DFT results

* orthorhombic GeSiO4 (No. 20), +1% biaxial strain in the (010) plane: r²SCAN lowest optical phonon at the zone centre (negative if imaginary) 61.13 cm⁻¹
* fluorite-type cobalt disilicide (No. 225), +2% uniaxial strain along [111], other dimensions held: PBE lowest optical phonon at the zone centre (negative if imaginary) 304.2 cm⁻¹
* tetragonal ZrBrCl (No. 129): PET-OMat-S (machine-learned potential) lowest optical phonon at the zone centre (negative if imaginary) 102.7 cm⁻¹
* trigonal Sb4TeSe (No. 164): SevenNet-0 (machine-learned potential) lowest optical phonon at the zone centre (negative if imaginary) 16.65 cm⁻¹
* monoclinic yttrium disilicate (No. 11): r²SCAN lowest optical phonon at the zone centre (negative if imaginary) 107.8 cm⁻¹, mean electronic relative permittivity 3.099, long-wavelength refractive index (mean over directions) 1.760 [lab value: Y2Si2O7 (phase not stated): refractive index 1.744 (at 589 nm, greatest principal value)]
* trigonal AlIn2AsSb2 (No. 156), +2% biaxial strain in the (0001) plane: r²SCAN lowest optical phonon at the zone centre (negative if imaginary) 38.07 cm⁻¹
* PbZnTe2 (P-4m2): PBE lowest optical phonon at the zone centre (negative if imaginary) 33.80 cm⁻¹
* GaAlSb2 (P-4m2): PET-MAD-S 1.6 (machine-learned potential) lowest optical phonon at the zone centre (negative if imaginary) 57.81 cm⁻¹